RbMnIO6 (P312) was studied in r2SCAN meta-GGA, where its valence-band hole effective mass within the ab plane equals 39 mₑ. Within r2SCAN meta-GGA, MgZnHfO4 (Imma) is found to have a c-axis hole effective mass of 1.7 mₑ, a mh* (∥ a) of 1.8 mₑ and a hole effective mass along the b axis of 4.2 mₑ. Within r²SCAN+rVV10, CsAuPaS3 (Cmcm) is found to have a mh* (∥ a) of 29 mₑ. Within r2SCAN meta-GGA, Sm3ReO8 (P2_1/c) is found to have a mh* (2° from c) of 7.2 mₑ, a hole effective mass along the b axis of 9.8 mₑ and a hole mass 2° off the bc-plane normal of 11 mₑ. Sr3NbN3 (P6_3/m) was studied in r2SCAN meta-GGA, where its valence-band hole effective mass within the ab plane equals 38 mₑ and its c-axis hole effective mass equals 0.45 mₑ. Within r2SCAN meta-GGA, K3Tl3SnO8 (R-3m) is found to have a valence-band hole effective mass within the ab plane of 1.7 mₑ and a c-axis hole effective mass of 6.1 mₑ. Within r²SCAN+rVV10, FrCu2BrCl2 (P21/m) is found to have a hole mass 4° off the bc-plane normal of 4.5 mₑ, a hole effective mass along the b axis of 4.8 mₑ and a mh* (4° from c) of 8.7 mₑ. RaYCuSe3 (Cmcm) was studied in r²SCAN+rVV10, where its mh* (∥ a) equals 0.39 mₑ, its c-axis hole effective mass equals 1.2 mₑ and its hole effective mass along the b axis equals 1.7 mₑ. Within r2SCAN meta-GGA, khibinskite (K2ZrSi2O7) is found to have a hole effective mass along the b axis of 1.4 mₑ, a mh* (∥ a) of 1.9 mₑ and a hole effective mass perpendicular to the ab plane of 15 mₑ. Within r²SCAN+rVV10, Na2MgPuCl8 (P2/m) is found to have a m*h (11° off [10−1]) of 16 mₑ, a hole effective mass along the b axis of 17 mₑ and a m*h (14° off [101]) of 25 mₑ. K4UPu3O12 (Immm) was studied in r2SCAN meta-GGA, where its hole effective mass along the b axis equals 2.1 mₑ, its mh* (∥ a) equals 6.2 mₑ and its c-axis hole effective mass equals 7.7 mₑ. NiBr2F8 (P-1) was studied in r²SCAN+rVV10, where its mh* (12° from c) equals 44 mₑ.